Formula & Space group & Case & Method & Volume [Å³/atom] \\
\hline
V2SiN2S2 & P-6m2 & -2.4% biaxial strain in the (0001) plane & r²SCAN+rVV10 & 11.0 \\